Simulation summary

The (110) surface of Mn2Zn5 [C2/c] (8.6 Å film) was studied in HISS (remark: not the ground state), where its magnetic moment equals 1.25 μ_B/atom.

CsYMnBr6 [P312] was studied in LDA+U+SOC, where its magnetic moment equals 0.56 μ_B/atom.

Within HSE06 hybrid DFT, the triuranium octoxide(100) surface [Cmmm] (10.4 Å thick film) is found to have a magnetic moment of 0.18 μ_B/atom.

Within DFT (PBEsol), Ni3AgC [Pm-3m] is found to have a magnetic moment of 0.12 μ_B/atom.